DFT results

## Mg2ZrPd8 (C2/m)
r²SCAN results
V/N: 15.7 Å³ per atom

## trigonal Cs₂PtHgH₆ (P-3m1, No. 164)
r²SCAN results
V/N: 25.4 Å³ per atom

## monoclinic Na₃PaPu₂S₆ (C2/m, No. 12)
r²SCAN results
V/N: 23.9 Å³ per atom

## trigonal NaHgRhF₆ (P-31c, No. 163)
r²SCAN results
V/N: 13.8 Å³ per atom

## rhombohedral YMgSe₂ (R3m, No. 160)
r²SCAN results
V/N: 22.6 Å³ per atom

## cubic La₅Fe₃Al₂ (I2₁3, No. 199)
r²SCAN results
V/N: 24.8 Å³ per atom

## monoclinic TlBa₂PuO₆ (C2/m, No. 12)
r²SCAN results
V/N: 18.1 Å³ per atom

## monoclinic AgBiGe₂S₆ (C2/c, No. 15)
r²SCAN results
V/N: 23.7 Å³ per atom